1. O_i defect in amorphous In-Ga-Zn oxide, cation ratio In:Ga:Zn = 2:3:1, at a site where it rests at charge 0 as a peroxide ion, with O bonded to Ga at 1.91 Å, In at 2.13 Å, and O bonded to Zn at 2.05 Å, In at 2.25 Å, In at 2.62 Å: r2SCAN meta-GGA (remark: a learned potential made the glass; not checked against measurements, and a related check on crystals missed; a single hole may be bound too weakly; one site in one model) transition level below conduction band (0/-1) 0.79 eV, transition level below conduction band (-1/-2) 1.08 eV, transition level above valence band (0/-1) 0.57 eV, transition level above valence band (-1/-2) 0.28 eV
2. bare CoSi2(111), ending in a Si-Co-Si trilayer, Ti atom (bonded to 4 F, and to Co of the surface) of intact adsorbed TiF4, coverage 0.91 per nm²: RPBE ΔSCF on r2SCAN+rVV10 geometries (remark: not checked against measurements; less sure for a transition metal in a compound) core-level Ti 2p3/2 binding-energy shift (relative to Ti bonded to 4 F in gaseous TiF4, after adding the adsorbate-free surface's work function) -6.00 eV
3. the reaction CH3CH2CH2* → CH3CHCH2* + H* on Co/Si-terminated CoSi(100): r2SCAN+rVV10//rev-vdW-DF2 (remark: not checked against measurements; the slab's lower magnetic state isn't used) reaction energy (each species adsorbed separately) 0.20 eV
4. Al1 N1 (space group P6_3mc, No. 186), ordered alloy formed by replacing 1 out of every 8 N atoms with S, wurtzite-type, uncharged Al8N7S cell in space group P3m1, under pure shear stress along [-12-10] on (10-10), remaining stresses relaxed: DFT (PBEsol) (remark: not checked against measurements; earlier instabilities weren't tested) ideal shear strength (first peak of the true stress) 14.6 GPa, engineering shear strain at the peak stress 21 %, change in the ideal shear strength from the pure host's -12.9 %
5. tetragonal Hf0.5Zr0.5O2 in P42/nmc with La at 3.12% and Y at 3.12% of the cation sites and O vacancies at 1.56% of the O sites for charge neutrality, cell and ions relaxed to zero stress, single Hf15Zr15LaYO63 SQS cell: HSE06 hybrid DFT (remark: not checked against measurements; the tetragonal cell is distorted, and is tetragonal only on average) theoretical band gap (counting any defect levels) 5.79 eV
6. an intermediate of the gas-phase ligand exchange Ti(N(CH3)2)4 + AlH(CH3)2 → TiH(N(CH3)2)3 + Al(N(CH3)2)(CH3)2, singlet, with both the old and the new bonds: PBE0-D3(BJ)//ωB97X-D3(BJ) (remark: not checked against measurements) enthalpy at 298 K relative to the separated reactants -132.6 kJ/mol
7. monoclinic P21/c Hf0.5Zr0.5O2 with 12.5% cation-site Fe doping and 3.12% of O sites vacant for charge compensation, cell and ions relaxed to zero stress, single Hf14Zr14Fe4O62 SQS cell: HSE06 hybrid DFT (remark: not checked against measurements) mean optical permittivity 4.43
8. amorphous phase of InGaZnO4 (270 K/ps quench), O atom (bonded to 3 Zn; to 4 Zn without the defect; 2.69 Å from the defect) at interstitial H (charge +1; as a hydroxyl; nearest metals Zn at 2.3 Å, In at 2.6 Å, Ga at 2.6 Å, Zn at 2.7 Å and In at 3.0 Å): r2SCAN meta-GGA (remark: such values missed their lab check; a learned potential made the glass) quadrupole coupling C_Q of ¹⁷O 6.27 MHz, field-gradient asymmetry η 0.47
9. CoHF⁺ + F + 2e⁻ channel in electron ionization of gaseous CoHF2: r2SCAN-D4//ωB97X-D3(BJ) (remark: not checked against measurements) thermochemical threshold energy at 0 K 14.36 eV
10. amorphous SiO2 surface with an OH density of 4.1 nm⁻², reaction O-H* + Si2H6 → O-SiH3* + SiH4 (first ligand exchange), 1.45 nm² supercell: transition-state theory on ωB97M-V//r2SCAN+rVV10 (remark: r2SCAN+rVV10 missed its lab check on barriers; one patch of a glass that a learned potential made) log10 of the rate of crossing the barrier in s⁻¹ (from the gas at 1 Torr, per free site, 100 °C) -17.7, log10 of the rate of crossing the barrier in s⁻¹ (from the gas at 1 Torr, per free site, 200 °C) -13.7, log10 of the rate of crossing the barrier in s⁻¹ (from the gas at 1 Torr, per free site, 300 °C) -11.0, log10 of the rate of crossing the barrier in s⁻¹ (from the gas at 1 Torr, per free site, 400 °C) -9.1, log10 of the rate constant of crossing the barrier in s⁻¹ (from the adsorbed state, 100 °C) -14.1, log10 of the rate constant of crossing the barrier in s⁻¹ (from the adsorbed state, 200 °C) -8.7
11. solid Zr(C13H14)(OMe)(Me) (C13H14 has SMILES CC(C)(c1ccc[cH-]1)c1ccc[cH-]1), crystalline molecular solid, P21/c symmetry, primitive-cell Z = 4: rev-vdW-DF2 (remark: this method missed its lab check on differences between like compounds; this functional's sublimation energies depend on the pseudopotentials) static sublimation energy (no vibrations) 110.4 kJ/mol, sublimation enthalpy at 298 K (estimated as the static energy minus 2RT) 105.4 kJ/mol, energy to separate the crystal into unrelaxed molecules 115.0 kJ/mol, energy change of a free molecule on relaxing from its shape in the crystal -4.6 kJ/mol
12. F⁻-mediated splitting of Ge(OH)3-SiH3 (SiGe model cluster) at its Ge–Si bond under aqueous conditions, 1 M etchant, 3 more waters treated explicitly, associative channel: LC-ωPBE-D3(BJ)/SMD//B3LYP-D4 (remark: this method missed its lab check; the change with temperature is unreliable; ωB97M-V's barriers for Ge and SiGe are far above those from measured etch rates) log10 of the Eyring rate per bond in s⁻¹ (80 °C, 1 mol/L of etchant) -12.5
13. Si(110), each top Si atom capped by one H, after adsorption of 6.4 H nm⁻², 1.25 nm² supercell: r2SCAN+rVV10 (remark: a rebuilt layer, which a real surface needn't reach) mean Bader charge before the modification (surface Si bonded to 1 H of the added atoms) 0.26 e, mean Bader charge after the modification (surface Si bonded to 1 H of the added atoms) 0.95 e, mean length of the intact back bonds to Si before the modification (surface Si bonded to 1 H of the added atoms) 2.351 Å, mean length of the intact back bonds to Si after the modification (surface Si bonded to 1 H of the added atoms) 2.347 Å
14. HfO2 (space group Pca21), Ta on Hf's site, net spin 1 μB at charge -2 and 0 μB at charge -3, in a metastable form at charge -3: HISS + one-dimensional multiphonon theory with HSE06 coupling (remark: one charge is never the lowest (negative U); a lower electronic state was found; such values missed their lab check badly, and real capture can be far faster) direct multiphonon capture cross-section at 300 K (electron capture at charge -2) 7.5e-19 cm²
15. Ia-3 phase of In2O3 with germanium incorporated at 3.12% of its indium sites (9.5×10²⁰ dopants per cm³), periodic supercell, dopant charge state q = 0, site next to 6 O, undoped r2SCAN cell parameters, site point group -3, SOC not included: HSE06 on r2SCAN geometries (remark: not checked against measurements; another form is close in energy, and other methods may prefer it) number of free electrons per dopant 1
16. β-Si3N4(0001) with 6.0 surface NH2 and 6.0 surface NH species per square nanometre, reaction N-H* + SiMe3(NMe2) → N-SiMe3* + HNMe2 (first ligand exchange), 1.50 nm² supercell: r2SCAN+rVV10 length of the new Si-N bond in the product 1.72 Å
17. amorphous In-Ga-O with In:Ga = 2:1, metal with a share of the trapped electrons at an O vacancy holding one H (charge -1; with two electrons trapped on metals): LAK ΔSCF on r2SCAN geometries (remark: not checked against measurements; a learned potential made the glass; without the cell's charged background, about 0.2 eV higher per unit of positive charge; some sites may ionize in a larger cell; most sites are probably less stable than at charge +1) core-level In 3d binding-energy shift (relative to its element's mean in the defect-free film, mean over 5 sites where that is In) -0.35 eV, core-level In 3d binding-energy shift (relative to its element's mean in the defect-free film, lowest of 5 sites where that is In) -0.67 eV, core-level In 3d binding-energy shift (relative to its element's mean in the defect-free film, highest of 5 sites where that is In) -0.13 eV
18. the aqueous equilibrium [Ru(C2H6O7P2)(H2O)4]⁺ ⇌ [Ru(C2H5O7P2)(H2O)4] + H⁺, ligand, in any protonation state: 1-hydroxyethane-1,1-diphosphonate: PBE0-D3(BJ)/SMD//B3LYP-D4 with no outer waters and a literature proton hydration energy (remark: the same calculation in ωB97M-V/SMD missed its lab check; the method's mean absolute error on like measurements is 4.1 log units) pKa at 25 °C 1.2
19. an extra H atom in amorphous Ti37Al27C36, in one cell, at the highest saddle of the easiest endless path, with nearby atoms Al 1.69, Ti 1.86, Al 2.01 Å away, without zero-point energy: r2SCAN meta-GGA (remark: not checked against measurements; for H in metallic glasses such barriers are mostly above the measured ones; a learned potential made the glass) activation energy of permeation (per atom, from H2 gas) 0.41 eV, activation energy of diffusion 1.03 eV
20. Pt(110) surface carrying 13.8 adsorbed chlorine atoms per nm², with no termination before adsorption, 0.87 nm² supercell: rev-vdW-DF2//r2SCAN+rVV10 (remark: a rebuilt layer, which a real surface needn't reach; its electronic state is in doubt; r2SCAN+rVV10 missed its lab check on level shifts; r2SCAN+rVV10's magnetism here may be an artefact) work function 7.29 eV, change in work function from the unmodified surface 1.72 eV
21. amorphous Ga-Zn oxide (Ga:Zn = 5:1), O atom (neighbours Ga at 1.88 Å (which has 5 O), Ga at 1.89 Å (4 O), Ga at 1.90 Å (4 O); 3.65 Å from the defect) at an O vacancy holding one H (charge +1; as H on metal; the missing O was bonded to 2 Ga and 1 Zn; nearest metals Ga at 1.9 Å, Ga at 2.0 Å, Ga at 3.2 Å, Ga at 3.3 Å and Zn at 3.5 Å): HSE06 ΔSCF on r2SCAN geometries (remark: not checked against measurements; a learned potential made the glass; without the cell's charged background, about 0.2 eV higher per unit of positive charge) core-level O 1s binding-energy shift (relative to its element's mean in the defect-free film) 0.27 eV
22. H-transfer step from adsorbed CH3NH to the Mo(321) surface, CH3NH* → CH3N* + H*: r2SCAN+rVV10//rev-vdW-DF2 (remark: the same calculation in rev-vdW-DF2 missed its lab check) activation barrier from the adsorbed reactant 0.98 eV
23. amorphous 4:2:3 indium-gallium-zinc oxide, In atom (bonded to 7 O; to 6 O without the defect; 3.31 Å from the defect) at interstitial H (charge -1; as a hydroxyl; nearest metals Ga at 2.4 Å, Zn at 2.5 Å, Ga at 2.8 Å, Ga at 2.9 Å and In at 3.0 Å): r2SCAN meta-GGA (remark: not checked against measurements; a learned potential made the glass; it may ionize in a larger cell; metals trap two of the electrons, and in HSE06 such forms are almost never as stable as charge +1; includes a lasting rearrangement of the glass; without the cell's charged background, about 0.2 eV higher per unit of positive charge; with the core hole its sign may differ) initial-state In 1s binding-energy shift (relative to its element's mean in the defect-free film) 0.15 eV, initial-state In 1s binding-energy shift (relative to the same atom without the defect) 0.10 eV
24. adlayer of atomic P on Si-terminated PtSi(011) (axes b < a < c), supercell area of 1.58 nm²: rev-vdW-DF2 work function (7.6 per nm²) 5.05 eV, mean Bader charge per adsorbate (7.6 per nm²) -0.21 e, work function (10.1 per nm²) 5.12 eV, mean Bader charge per adsorbate (10.1 per nm²) -0.19 e
25. reaction IrCl(CO)3(g) → Ir(s) + 1/2 Cl2(g) + 3 CO(g): r2SCAN+rVV10//rev-vdW-DF2 (remark: this method missed its lab check, putting depositions too far uphill) electronic reaction energy 2.98 eV, reaction free energy with each gas at 1 bar (200 °C) 1.23 eV, reaction free energy with each gas at 1 bar (300 °C) 0.90 eV, reaction free energy with each gas at 1 bar (400 °C) 0.57 eV
26. HfBr4 adsorbed on bare TiN(100), coverage 0.86 per nm², intact: r2SCAN+rVV10 net Bader charge on the adsorbate -0.54 e, work function change on adsorption 1.00 eV
27. gaseous MoO2(NH2)⁻, singlet, anion of: amidodioxomolybdenum: PBE0-D3(BJ)//ωB97X-D3(BJ) electronic energy of the triplet relative to the singlet 0.13 eV
28. reaction Mo((CH3)3CN)(N(CH3)2)* → Mo(N(CH3)2)* + (CH3)3CN* on Si-terminated tetragonal MoSi2(112): harmonic transition-state theory on optB88-vdW//rev-vdW-DF2 (remark: the same calculation in rev-vdW-DF2 missed its lab check on barriers; an earlier saddle may be higher; the saddle is mainly another motion than the bond's breaking) log10 of the forward rate constant in s⁻¹ (200 °C) -2.0, log10 of the forward rate constant in s⁻¹ (300 °C) 0.5, log10 of the forward rate constant in s⁻¹ (400 °C) 2.3, log10 of the backward rate constant in s⁻¹ (300 °C, per site at unit coverages) 1.9
29. Cl at the coincidence-lattice interface between Rh(111) and Si-terminated 3C-SiC(111), substituting on the most open Rh site, one solute atom per 0.75 nm², matched at 4:3 surface cells, rotated by 30°, SiC strained by 0.7% and 0.7%: r2SCAN meta-GGA (remark: not checked against measurements; an idealized interface, with no sites tried inside the SiC) segregation energy from a substitutional site in bulk Rh (negative if bound) -1.13 eV
30. Cl on the Ni site at the (111) twin boundary in MnP-type NiSi, segregant areal density 0.88 nm^-2: RPBE (remark: not checked against measurements) segregation energy from the same sort of site in bulk NiSi (negative if bound) (most stable site) -1.61 eV
31. the aqueous equilibrium [Fe(C3H4N2)(H2O)5]²⁺ ⇌ [Fe(C3H4N2)(OH)(H2O)4]⁺ + H⁺, ligand, in any protonation state: pyrazole: PBE0-D3(BJ)/SMD//B3LYP-D4 with no outer waters and a literature proton hydration energy (remark: the same calculation in ωB97M-V/SMD missed its lab check; the method's mean absolute error on like measurements is 4.1 log units) pKa at 25 °C 8.9
32. Ca–Zr pair (neutral atoms, isolated), pair energy minus the sum of the isolated-atom energies, lowest state found: scalar-relativistic LDA (remark: not checked against measurements) interaction energy (0.6 Å apart) 822.3 eV, interaction energy (0.7 Å apart) 503.7 eV, interaction energy (0.8 Å apart) 314.9 eV, interaction energy (0.9 Å apart) 196.4 eV, interaction energy (1 Å apart) 126.6 eV, interaction energy (1.1 Å apart) 82.87 eV